Calculated properties

C2Mo3N3Ta2 (space group No. 187); r2SCAN meta-GGA; volume 10.5 Å³ per atom